Formula, Case, Functional, Remark, Result
gas-phase reaction Si(CH3)2(N(CH3)2)2 + Si(O)(OSiH3)2 → Si(CH3)2(N(CH3)2)(OSi(OSiH3)2(N(CH3)2)), "second reactant: a molecular model of a silanone, which is an Si=O; surface modeled: silica", PW6B95-D3(BJ)//ωB97X-D3(BJ), not checked against measurements, reaction enthalpy at 298 K -339.4 kJ/mol
gas-phase oxidative addition Cu(hfac) + Si2H6 → Cu(SiH3)2(hfac), hfac: hexafluoroacetylacetonate, ωB97M-V//ωB97X-D3(BJ), this method missed its lab check on transition metals' reaction enthalpies; the bond is only partly broken in the product, reaction enthalpy at 298 K -80.3 kJ/mol; Gibbs energy of reaction at 100 °C and 1 bar -23.0 kJ/mol; Gibbs energy of reaction at 200 °C and 1 bar -6.7 kJ/mol; Gibbs energy of reaction at 300 °C and 1 bar 9.5 kJ/mol; Gibbs energy of reaction at 400 °C and 1 bar 25.6 kJ/mol
gas-phase abstraction MoO2(acac)2 + H → MoO2(CH3C(O)CHC(CH2)O)(acac) + H2, acac: acetylacetonate, ωB97M-V//ωB97X-D3(BJ), this method missed its lab check on transition metals' reaction enthalpies, reaction enthalpy at 298 K -42.6 kJ/mol; Gibbs energy of reaction at 100 °C and 1 bar -50.8 kJ/mol; Gibbs energy of reaction at 200 °C and 1 bar -53.3 kJ/mol; Gibbs energy of reaction at 300 °C and 1 bar -55.8 kJ/mol; Gibbs energy of reaction at 400 °C and 1 bar -58.4 kJ/mol
the gas-phase reaction Al(acac)3 + HF → AlF(acac)2 + Hacac, acac: acetylacetonato, ωB97M-V//PBE0-D3(BJ), not checked against measurements, reaction enthalpy at 298 K 21.2 kJ/mol; Gibbs energy of reaction at 298 K and 1 bar -1 kJ/mol; Gibbs energy of reaction at 500 K and 1 bar -16 kJ/mol; Gibbs energy of reaction at 700 K and 1 bar -31 kJ/mol